Hf2GeS4Se2 (Cm) (-0.5% uniaxial deformation along [010]) was studied in r2SCAN+D3(BJ), where its atomic volume equals 23.2 Å3/atom.
intermetallic Ba2Cu2In (Immm) was studied in DFT (r2SCAN), where its enthalpy of formation equals -0.16 eV per atom.